Q: What does HSE06 on r2SCAN geometries give for an In atom (neighbours O at 2.11, 2.11, 2.14, 2.17 and 2.20 Å; nearest metal Ga at 3.07 Å; 4.45 Å from the defect) at an O vacancy (charge +1; the missing O was bonded to 1 In, 1 Ga and 1 Zn; nearest metals Zn at 1.9 Å, Ga at 2.0 Å, In at 2.6 Å, Ga at 2.6 Å and In at 2.9 Å) in amorphous InGaZnO4 (a-InGaZnO4) (remark: a learned potential made the glass; it may ionize in a larger cell; this form is never the stable one in HSE06)?
A: The s-projected atomic spin population (PAW sphere) is 0.004 electrons, the np↑ − np↓ within the atomic PAW sphere is 0.002 electrons and the d contribution to the atomic spin moment inside the PAW sphere is 0.001 electrons.